Computed values

| formula | symmetry | case | functional | remark | result |
|---|---|---|---|---|---|
| AlI₃ adsorbed on the mixed aluminum/rhodium-terminated (110) face of RhAl already covered with 4.9 iodine atoms per square nanometer | - | periodic surface cell of 1.01 square nanometres | optB88-vdW//rev-vdW-DF2 | the same calculation in rev-vdW-DF2 missed its lab check on clean surfaces; an adsorbed state may be short-lived; it may split as it lands; the clean surface was searched harder than the layer | change in adsorption energy from the clean surface (positive if weaker) 2.33 eV |
| hexagonal CW | P6̄m2, No. 187 | WC structure, sheared on (0001) along [11̄00] with a constant superimposed hydrostatic tensile stress of 2 GPa, otherwise relaxed, stress and strain measured from the prestressed state | PBEsol | - | true shear stress (at 15.6% shear strain) 36.2 GPa; true shear stress (at 17.5% shear strain) 35.3 GPa; true shear stress (at 21% shear strain) 31.7 GPa |
| hydroxylated anatase TiO2(001), with 4.7 terminal OH per nm² | - | C atom (in C4H12N2Ti; bonded to 3 H and N; one of 4 alike) of the adsorbed product of the step O-H* + O-Ti(NMe2)3* → (O)2Ti(NMe2)2* + HNMe2 (earlier: Ti(NMe2)4 binds at O-H and loses NMe2 as HNMe2), coverage 0.78 per nm² | PBEsol ΔSCF on r2SCAN+rVV10 geometries | not checked against measurements; the real surface's full reconstruction is left out; the product may have lower forms | core-level C 1s binding-energy shift (relative to C bonded to 3 H and N in gaseous Ti(NMe2)4, a mean over 8 such atoms) 0.12 eV |
| antiparallel bilayer of Bi2Te3 in AbCaB BaCbA stacking | - | site order: bottom to top, uppercase = anion | rev-vdW-DF2 | not checked against measurements; sensitive to the choice of valence shells | energy relative to AbCaB CbAcB stacking 152.14 meV per unit cell; interlayer spacing between the facing atomic planes 3.885 Å |
| InAlP2 (P-4m2) with Sn on 12.5% of the Al sites (1.4×10²¹ cm⁻³) | - | ordered alloy, periodic array of neutral dopants, at the undoped r2SCAN lattice, no spin-orbit coupling | HSE06 on r2SCAN geometries | not checked against measurements; other states lie between the host-like edges; its carriers are neither clearly free nor bound | calculated change in the band gap on doping (between the host-like band edges) -0.023 eV; calculated gap between the doped cell's filled and empty bands (at the sampled k-points) 0.123 eV |
| hexagonal Ru | P6₃/mmc, No. 194 | substitutional Mn-Mn pair on Ru sites, 96-site supercell, pair separation 2.71 Å, ideal site separation 2.71 Å, 4 common host neighbors, antiparallel spins | r2SCAN | not checked against measurements; the functionals find different magnetic states; this functional magnetizes the host in some of these cells, perhaps spuriously | energy of another magnetic state above this one (with parallel moments) 0.098 eV |
| a free-standing (111) film of 5 cation layers cut from rhombohedral (R3) HfO2 | - | indexed on a 5.1 × 5.1 × 5.1 Å cell, with 1 HF taken up on each face per 44 Å² cell, faces named by its polarization as cut | r2SCAN on r2SCAN+rVV10 geometries | not checked against measurements; the film left that phase as it relaxed, and what it became depends on the search; sensitive to the arrangement of H | vacuum level at the polarization's positive face minus that at its negative face 0.00 eV |
| hexagonal NNb | P6̄m2, No. 187 | point defect Os(Nb), rich limits from the elemental reference phases or the onset of spontaneous vacancy formation, neglecting secondary compound phases | r2SCAN | not checked against measurements | solution energy (Nb-rich, Os from bulk Os) 4.67 eV; solution energy (N-rich, Os from bulk Os) 2.01 eV |
| (0001)-oriented β-Si₃N₄ with 6.0 NH₂ and 6.0 NH surface species per nm² | - | band of the scissor of NH2 bonded to Si (4 modes per cell) at the reacting site before the step N-H* + Hf(MeCp)2Me(OMe) → N-Hf(MeCp)2(OMe)* + CH4, slab model with a cell area of 1.5 nm² | PBEsol | not checked against measurements; rough, from few k-points | infrared intensity (per cell, summed over both in-plane directions) 38 km/mol |
| CH3OH adsorbed on Rh(211) precovered with 1.7 hfac per nm² | - | 1.78 nm² cell, hfac: hexafluoroacetylacetonate | optB88-vdW//rev-vdW-DF2 | the same calculation in rev-vdW-DF2 missed its lab check on clean surfaces; the layer has a lower arrangement that the search missed; the search may have missed a lower arrangement of the layer; the clean surface's cell may differ in width | change in adsorption energy from the clean surface (positive if weaker) -0.46 eV |
| amorphous 2:1:2 indium-gallium-zinc oxide | - | nearest metal to an H on metal at interstitial H (charge -1) | HSE06 on r2SCAN geometries | such values missed their lab check; a learned potential made the glass; some sites include a lasting rearrangement of the glass; most sites probably have a lower form | size of the quadrupole coupling C_Q of ⁷¹Ga (mean over 5 sites where that is Ga) 16.6 MHz; size of the quadrupole coupling C_Q of ⁷¹Ga (lowest of 5 sites where that is Ga) 10.3 MHz; size of the quadrupole coupling C_Q of ⁷¹Ga (highest of 5 sites where that is Ga) 23.5 MHz; scatter (1σ) of the size of the quadrupole coupling C_Q of ⁷¹Ga (over 5 sites where that is Ga) 6.0 MHz |
| ordered Hf₀.₅Zr₀.₅O₂ | Pc, No. 7 | Sc(Hf)-Ti(Hf) complex, polar orthorhombic phase, Hf and Zr in alternate (001) planes, charge 0, spin 1/2, about C1 symmetry, nucleus: Sc with 7 O at 2.10 to 2.32 Å, part of the defect, 2.16 Å from the atom with the most spin | HSE06 | transition-metal guests' couplings missed their lab check; a lower, rearranged state exists | isotropic ⁴⁵Sc hyperfine coupling a -14.8 MHz; axial ⁴⁵Sc hyperfine coupling b (A∥ = a + 2b) 0.27 MHz |
| amorphous SiO₂ surface with 4.1 OH groups per nm² | - | band of the Si-O stretch of OH bonded to Si (mixed with the antisymmetric Si-O stretch of OH bonded to Si; bend of OH bonded to Si; the higher in wavenumber of 2 such; one mode per cell), slab model with a cell area of 1.5 nm² | HSE06-D3(BJ) | one small patch, and a learned potential made the glass | mean length of the stretching bonds 1.593 Å |
| diffusion of the pair of substitutional O and a vacancy on N sites along the (11-22) twin boundary in WC-type TaN | - | - | r2SCAN | not checked against measurements | migration barrier (along [1-100]) 2.74 eV; migration barrier (along [11-2-3]) 2.56 eV; migration barrier in the easiest direction minus the bulk's -1.52 eV; migration barrier in the easiest direction minus the bulk's, plus the segregation energy -4.03 eV |
| gaseous MnCl(CO)5 | - | name: pentacarbonylchloromanganese | binary-encounter-Bethe (BEB) theory on G0W0 levels//ωB97X-D3(BJ) | not checked against measurements | peak total electron-impact ionization cross section 21.8 Å²; electron energy at the peak of the ionization cross section 92 eV |
| cassiterite (O₂Sn) | - | Ga(Sn)-Ta(Sn) complex, lowest-energy configuration for each charge state | HSEsol | not checked against measurements | relaxation volume (charge 0) -6.5 Å³; slope of the formation energy with tensile biaxial strain in the (001) plane (charge 0) 73 meV/%; slope of the formation energy with tensile strain under uniaxial stress along [100] (charge 0) 15 meV/% |
| reaction Si3H8* → SiH3SiH2SiH2* + H* on Si-terminated IrSi(011) (axes b < a < c) precovered with 4.4 PF3 per nm² | - | periodic surface cell of 1.57 square nanometres | harmonic transition-state theory on optB88-vdW//rev-vdW-DF2 | the same calculation in rev-vdW-DF2 missed its lab check on clean surfaces' barriers | log10 of the forward rate constant in s⁻¹ (200 °C) -0.6; log10 of the forward rate constant in s⁻¹ (300 °C) 1.4; log10 of the forward rate constant in s⁻¹ (400 °C) 2.8; log10 of the backward rate constant in s⁻¹ (300 °C, per site at unit coverages) 0.9; log10 of the reaction probability per collision from the gas (300 °C, if the layer doesn't block it) -10.6 |
| the reaction Ir(C2H4)2(acac)* → Ir(C2H4)(acac)* + C2H4* on Ir(211) precovered with 7.7 NH per nm² | - | 1.82 nm² cell, acac: acetylacetonate | harmonic transition-state theory on r2SCAN+rVV10//rev-vdW-DF2 | the same calculation in rev-vdW-DF2 missed its lab check on clean surfaces' barriers; the barrier may be far too high, as the path may not begin at the reactant's lowest pose; any barrier to entering the layer is left out; may be too fast, as any rise to the separated fragments isn't counted | log10 of the reaction probability per collision from the gas (300 °C, if the layer doesn't block it) 0.0 |
| hydroxyl-terminated α-Al₂O₃(0001) (15.3 μ-OH/nm²) | - | band of the Al-O stretch of OH bonded to two Al (mixed with the bend of OH bonded to two Al; 2 modes per cell) at the reacting site after the step Ru(dmbd)(CO)3 → Ru(dmbd)(CO)2* + CO (dmbd = 2,3-dimethylbutadiene), slab model with a cell area of 1.4 nm² | rev-vdW-DF2 | such values missed their lab check in r2SCAN+rVV10; the product may have lower forms; less sure, as it couples to atoms that were held | harmonic wavenumber (intensity-weighted mean) 641 cm-1 |
| zinc-blende GaP | F-43m | Pd on Ga's site, charge 0, spin 3/2, about Td symmetry, nucleus: P with 1 Pd at 2.36 Å and 3 Ga at 2.36 Å, 2.36 Å from the atom with the most spin, mean of 4 alike | PBEsol on HSE06 geometries | the ground state is unsure | net spin on the atom (in its Voronoi cell) 0.280 electrons |
| reaction intermediate of Rh(CH₃)F₅ + Al(CH₃)₃ → Rh(CH₃)₂F₄ + Al(CH₃)₂F (ligand exchange, gas phase) | - | quartet, whose only reacting bonds are the old Al-C and the new Al-F, off the path | PW6B95-D3(BJ)//ωB97X-D3(BJ) | not checked against measurements; a species has a lower, rearranged form; a species is a high-lying quartet, not what would really form | enthalpy at 298 K relative to the separated reactants -478.5 kJ/mol |
| reaction intermediate of Al(C₂H₅)F₂ + Zn(C₂H₅)₂ → Al(C₂H₅)₂F + Zn(C₂H₅)F (ligand exchange, gas phase) | - | on the singlet surface, new bonds made with the old ones still present | ωB97X-D3(BJ) | - | entropy at 298 K and 1 bar relative to the separated reactants -193.1 J/(mol K); total Hirshfeld charge on the first reactant's atoms -0.24 e |
| cubic Y2O3 | Ia-3 | Ge on Y's site next to interstitial O, charge +1, C1 symmetry, local vibrational mode: the only one found about its light atoms, mainly a stretch of O-O | PBEsol at r2SCAN's lattice | its lab check passed, but had no case like this | harmonic wavenumber 883 cm-1 |
| ZnO(0001) (wurtzite, hydroxylated, 5.6 bridging OH/nm²) | - | O atom (bonded to C, and to 2 Zn of the surface) of intact adsorbed hexafluoroacetylacetone (enol), surface coverage 0.92 nm⁻² | r2SCAN on r2SCAN+rVV10 geometries | the slab has an unscreened polarization field; a bond of the surface opens | Bader charge of O (ground state) -1.25 e; Bader charge of O (with the core hole, counting its charge) -0.76 e; adsorbate's gain of Bader electrons with the core hole (which overstates the charge transfer) 0.24 |
| Si(100)-(2×1), with one Cl on each dimer atom | - | C atom (bonded to 3 H and Al; one of 2 alike) of intact adsorbed AlHMe2, coverage 0.85 per nm² | HSE06 ΔSCF on r2SCAN+rVV10 geometries | its lab check passed, but had no case like this; at best metastable, as a reacted form is lower | core-level C 1s binding energy (from the vacuum level of the adsorbate-free surface, calibrated to one measured line) 288.14 eV |
| [V(H₂O)₆]³⁺ + C₂H₄O₇P₂⁴⁻ ⇌ [V(C₂H₅O₇P₂)(OH)(H₂O)₃]⁻ + 2 H₂O (aq) | - | ligand, in any protonation state: 1-hydroxyethane-1,1-diphosphonate | r2SCAN-D4/SMD//B3LYP-D4 with 12 explicit outer waters | the same calculation in ωB97M-V/SMD missed its lab check; the method's mean absolute error on like measurements is 2.9 log units | log10 of the binding constant at 25 °C 20.1 |
| tetragonal O₃SrTi | - | Sc(Ti)-Sc(Ti) complex, charge 0, atom: Sc with 6 O at 1.98 to 2.55 Å, part of the defect | r2SCAN | - | Bader charge of Sc (ground state) 2.02 e |
| amorphous 2:3:1 indium-gallium-zinc oxide | - | O atom (bonded to 2 In and 1 Ga at 1.84 to 2.13 Å), defect-free quenched configuration #8 | r2SCAN | such values missed their lab check; a learned potential made the glass | quadrupole coupling C_Q of ¹⁷O 6.12 MHz; field-gradient asymmetry η 0.41 |
| the reactant complex of the gas-phase abstraction Ta(CH3)3Cl2 + Cl → Ta(CH2)(CH3)2Cl2 + HCl | - | doublet | ωB97M-V//ωB97X-D3(BJ) | not checked against measurements | enthalpy at 298 K relative to the separated reactants -27.5 kJ/mol |
| LiF bulk phase | Fm-3m | etch reaction LiF(s) + 2 THF(g) → LiF(THF)2(g) | RPBE//r2SCAN+rVV10 | only r2SCAN+rVV10 has a lab check's verdict | overall reaction energy per atom removed 1.23 eV |
| 2 Ga_Mg + 2 Li_Mg in 16-formula-unit rock-salt MgO | - | lowest-energy configuration located, stress-free, space-group symmetry P4/mmm, a_pc ≤ b_pc ≤ c_pc, clamped single domain at 0 K | PBEsol | not checked against measurements; r2SCAN+rVV10 misses the rise in permittivity seen in real (Be,Mg)O films | permittivity between fields of ±1 MV/cm (along a) 14.3; polarization induced by 1 MV/cm (along a) 1.18 μC/cm²; energy density stored at 1 MV/cm (along a) 0.59 J/cm³ |
| zinc-blende CdTe | F-43m | Ru on Cd's site, charge +2, atom: Cd with 4 Te at 2.81 to 2.97 Å, 4.6 Å from the defect | HSE06 ΔSCF on r2SCAN geometries | such values missed their lab check, which had only other elements | core-level Cd 3d binding-energy shift (relative to the perfect crystal) 0.53 eV |